DFT results

HCOOH(ads) on bare monoclinic-phase HfO2(001) (coverage 0.95 per nm², reacted: split into CHO2 (on Hf) and H (on O), 1 O-H bond opened) was studied in ωB97M-V//r2SCAN+rVV10 (remark: the surface is metastable, as it has a lower form; other products may be lower), where its E_ads for reactive adsorption from the gas phase (negative if exothermic) equals -3.51 eV.

adsorbed HCOOH splitting into adsorbed HCO and OH on Rh(211) predosed with 1.7 (EtCp) per nm² (in-plane cell area 1.78 nm²) was studied in r2SCAN+rVV10//rev-vdW-DF2 (remark: not checked against measurements; the slab's lower magnetic state isn't used), where its ΔE_rxn (species adsorbed separately) equals -0.67 eV.